First-principles data

hydroxylated α-cristobalite SiO2(101) (single silanols, 4.9 OH/nm²), C atom (in a molecule with no bond to the surface; bonded to O and 2 C; one of 2 alike) of intact adsorbed hexafluoroacetylacetone (enol), 0.61 nm⁻² coverage by PBEsol ΔSCF on r2SCAN+rVV10 geometries (remark: not checked against measurements; less sure, as electrons probably drifted into a level that the hole pulls down) => C 1s binding energy shift relative to C bonded to O and 2 C in gas-phase Hhfac (heavy-atom neighbors at 1.31, 1.36 and 1.52 Å) -0.15 eV
clean (110) surface of NiAl, C atom (bonded to 2 H, O and C; one of 4 alike) of intact adsorbed Si(OEt)4, 1.08 nm⁻² coverage by r2SCAN ΔSCF on r2SCAN+rVV10 geometries (remark: not checked against measurements; partly dissociated, with a bond stretched by over 18%; the hole is probably overscreened in this small cell) => core-level C 1s binding-energy shift (relative to C bonded to 2 H, O and C in gaseous Si(OEt)4, after adding the adsorbate-free surface's work function) -0.38 eV, final-state (screening) part of the C 1s shift (relative to C bonded to 2 H, O and C in gaseous Si(OEt)4, after adding the adsorbate-free surface's work function) -1.70 eV
clean (100) surface of TiN, C atom (in C5H9O2; bonded to 2 O and C) of reacted tBuCOOH (split into C5H9O2 (on Ti) and H (on Ti)), 0.86 nm⁻² coverage by PBEsol ΔSCF on r2SCAN+rVV10 geometries (remark: not checked against measurements; other products may be lower) => core-level C 1s binding-energy shift (relative to C bonded to 2 O and C in gaseous tBuCOOH, after adding the adsorbate-free surface's work function) -4.24 eV
cubic diamond (C), hydrogen interstitial neighboring a substitutional arsenic impurity, charge 0, atom: C with 3 C at 1.49 to 1.55 Å and 1 As at 1.79 Å, 1.8 Å from the defect by HSE06 ΔSCF on r2SCAN geometries (remark: such values missed their lab check) => C 1s core-electron binding energy shift (ΔCEBE) relative to the pristine lattice -1.09 eV
β-Si3N4 (0001) with surface densities of 6.0 nm⁻² for NH2 and 6.0 nm⁻² for NH, C atom (in C5HF6O2, which has no bond to the surface; bonded to O and 2 C; one of 2 alike) of reacted hexafluoroacetylacetone (enol) (split into C5HF6O2 (with no bond to the surface) and H (on N)), 0.67 nm⁻² coverage by PBEsol ΔSCF on r2SCAN+rVV10 geometries (remark: not checked against measurements; other products may be lower; less sure, as electrons probably drifted into a level that the hole pulls down) => C 1s binding energy shift relative to C bonded to O and 2 C in gas-phase Hhfac (heavy-atom neighbors at 1.23, 1.43 and 1.54 Å) -3.45 eV
bare CoSi2(111), ending in a Si-Co-Si trilayer, C atom (in C4H12NSi; bonded to 2 H, N and C; one of 2 alike) of reacted SiH3(NEt2) (split into C4H12NSi (on Co and Si) and H (on Co and Si)), coverage 0.91 per nm² by PBEsol ΔSCF on r2SCAN+rVV10 geometries (remark: not checked against measurements; other products may be lower) => core-level C 1s binding-energy shift (relative to C bonded to 2 H, N and C in gaseous SiH3(NEt2), after adding the adsorbate-free surface's work function) -0.60 eV
clean (111) surface of iridium, C atom (bonded to H, 2 C and Ru; one of 6 alike) of intact adsorbed RuCp2, 0.98 nm⁻² coverage by RPBE ΔSCF on r2SCAN+rVV10 geometries (remark: not checked against measurements; partly dissociated, with a bond stretched by over 18%; at best metastable, as a reacted form is lower) => ΔBE(C 1s) vs. C bonded to H, 2 C and Ru in RuCp2(g) after adding Φ of the adsorbate-free surface -0.33 eV
hydroxylated anatase TiO2(001) surface (4.7 terminal OH/nm²), C atom (in C6H15O3Ti; bonded to H, O and 2 C; one of 2 alike) of the adsorbed product of the step O-Ti(OiPr)3* + H2O → O-Ti(OH)(OiPr)2* + iPrOH (earlier: Ti(OiPr)4 binds at O-H and loses OiPr as iPrOH), 0.78 nm⁻² coverage by PBEsol ΔSCF on r2SCAN+rVV10 geometries (remark: not checked against measurements; the real surface's full reconstruction is left out; the product may have lower forms) => core-level C 1s binding-energy shift (relative to C bonded to H, O and 2 C in gaseous Ti(OiPr)4) -0.42 eV
amorphous HfO2 bearing 6.7 OH groups per square nanometer, C atom (bonded to 3 H and N; one of 6 alike) of intact adsorbed HfCp(NMe2)3, 0.84 nm⁻² coverage by HSE06 ΔSCF on r2SCAN+rVV10 geometries (remark: not checked against measurements; one small patch, and a learned potential made the glass; at best metastable, as a reacted form is lower; a bond of the surface opens) => C 1s binding energy shift vs. C bound to 3 H and N in HfCp(NMe2)3 vapor -0.69 eV
bare Mo(110), C atom (in CH3; bonded to 3 H, and to 3 Mo of the surface) of the adsorbed product of the step GaMe3 → GaMe2* + Me*, coverage 0.89 per nm² by PBEsol ΔSCF on r2SCAN+rVV10 geometries (remark: not checked against measurements; the product may have lower forms) => ΔEB(C 1s) relative to gas-phase TMGa (C bound to 3 H and Ga), with Φ of the adsorbate-free surface added to the adsorbate's EB -0.63 eV
SiO2 on the polar faces of 4H-SiC (model 4), C atom (bonded to 3 Si at 1.76 to 1.77 Å; 3.2 Å from the defect's centre; 1.5 Å into the 4H-SiC from the interface at the Si face (0001) of 4H-SiC) at a regular C-C bond with added H (charge -1; 0.5 Å into the 4H-SiC from the interface at the Si face (0001) of 4H-SiC) in a stack by r2SCAN ΔSCF on HSE06 geometries (remark: atoms' shifts narrowly missed their lab check; one small model of the interface; the named bond stays whole, and another breaks) => C 1s core-level shift (CLS) referenced to the same atom in the defect-free cell -3.10 eV
bare Si(100), with buckled dimers (p(2×2)), C atom (bonded to 3 H and C) of intact adsorbed EtCOOH, coverage 0.85 per nm² by HSE06 ΔSCF on r2SCAN+rVV10 geometries (remark: not checked against measurements) => core-level C 1s binding-energy shift (relative to C bonded to 3 H and C in gaseous EtCOOH) -1.37 eV